Simulation summary

We ran PBEsol on the (11-20) facet of rhombohedral LaAg<sub>8</sub>Te<sub>6</sub> (space group R-3, #148) (slab thickness = 7.6 Å) and found that its surface energy is 0.4 J/m².

When the (11-20) facet of hexagonal Sc<sub>4</sub>C<sub>2</sub>SSe (space group P-6m2, #187) (slab thickness = 3.4 Å) is calculated with HSE06 (remark: doubtful: it includes the strain energy of another functional's geometry), the surface energy is 1.2 J/m².

We ran r²SCAN+D3(BJ) on the (010) surface of KNa2P (space group Pmmn) (16.0 Å film) and found that its surface energy is 0.5 J/m².

We ran r²SCAN+SOC on the (1 0 0) facet of tetragonal TaPd<sub>2</sub>Cu (space group I4/mmm, #139) (slab thickness = 5.8 Å) and found that its surface energy is 2.4 J/m².

When the (11-20) facet of trigonal LaNiO<sub>6</sub>I (space group P312, #149) (slab thickness = 5.2 Å) is calculated with CHGNet 0.3.0+D3(BJ) (machine-learned potential), the surface energy is 1.1 J/m².

We ran GAM on the (11-20) facet of rhombohedral Hg<sub>3</sub>ZnSe<sub>2</sub>Te<sub>2</sub> (space group R3m, #160) (slab thickness = 4.4 Å) (remark: doubtful: it includes the strain energy of another functional's geometry) and found that its surface energy is 0.0 J/m².

When the (10-10) facet of trigonal Ca<sub>2</sub>PbBr<sub>6</sub> (space group P-31m, #162) (slab thickness = 6.3 Å) is calculated with LDA (remark: doubtful: it includes the strain energy of another functional's geometry), the surface energy is 0.5 J/m².

We ran r²SCAN on the (010) surface of Ag5Al (space group Cmmm) (12.1 Å film) and found that its surface energy is 1.0 J/m².